[DFT-PBEsol] V2MoReSeS7, sheet, on the lattice of W2MoReSeS7 (remark: doubtful): ionization energy = 5.46 eV
[DFT-PBE] As2Sb2Se3Te3, 2D slab (remark: doubtful): ionization energy = 5.15 eV
[LAK] SnBiSbTe4, 2D slab, uniaxial ΔL/L0 = +2% along the in-plane direction orthogonal to a shortest lattice vector (remark: doubtful): ionization energy = 5.04 eV
[DFT-HSE06] MoSe2, 2D slab, in the MoS2 lattice: ionization energy = 5.57 eV
[MS2] InS, 2D slab, biaxial strain ε∥ = -1.5%: ionization energy = 6.69 eV
[DFT-PBEsol] W2Se3S, sheet (remark: doubtful): ionization energy = 5.13 eV
[DFT-r2SCAN] WTe2, 2D slab: ionization energy = 4.86 eV
[DFT (LDA)] HfZrSe4, sheet: ionization energy = 5.61 eV
[WC] WMoSe4, 2D slab, biaxial strain ε∥ = +2%: ionization energy = 5.35 eV